| crystal | case | theory | average Zn–O bond distance for coordinated carboxy groups [Å] | average zinc–water bond length [Å] | number of hydrogen bonds donated to outer-sphere water molecules | no. of H-bonds accepted from outer H₂O |
|---|---|---|---|---|---|---|
| [Zn(C$_7$H$_5$O$_2$)(H$_2$O)$_5$]⁺ in aqueous solution | octahedral, singlet, ligand bound by 1 carboxyl O; ligand, in any protonation state: benzoate | B3LYP-D4/C-PCM with 12 explicit outer waters | 2.100 | 2.147 | 9 | 4 |